DFT results

- TiRuO4 (space group Cmmm): r²SCAN magnetic moment 0.00 μ_B/atom
- Ni3TeO6 (space group Pnnm): r2SCAN+U density 6.11 g/cc
- Fe9Si (space group R-3m): r²SCAN V/N 11.5 A^3/atom
- MnAl3Ge (space group Cmcm): r²SCAN magnetic moment 0.00 μ_B/atom
- Be3Sb2P4 (space group I-4m2): r2SCAN+rVV10 ΔEf -0.17 eV/atom
- hexagonal FeSe (space group P6_3/mmc): HSE calculated band gap 0.61 eV
- Ta7Si (space group C2/m): r²SCAN ΔEf -0.22 eV/atom
- Fe3Pt (space group P4/mbm): r²SCAN magnetic moment 2.33 μ_B/atom; vs measured: Fe3Pt (Cu3Au type, Pm-3m): saturation moment per atom 2.24 μB (0 K, ordered state)